Simulation summary

1. AgBiNi3Pd3 (Amm2, #38): WC (remark: doubtful: it includes the strain energy of another functional's geometry) energy of mixing from Pd6AgBi and Ni6AgBi in the P4/mmm structure 33.22 meV/atom